DFT results

According to MEAM (force field), Co6Pd in C2/m (remark: without LO-TO splitting) has a maximum zone-center phonon frequency (no LO-TO splitting) of 334 cm^-1. At the PET-MAD-S 1.6 (machine-learned potential) level, W2MoSi6 in C222, orthorhombic (remark: without LO-TO splitting) shows a maximum zone-center phonon frequency (no LO-TO splitting) of 425 cm^-1.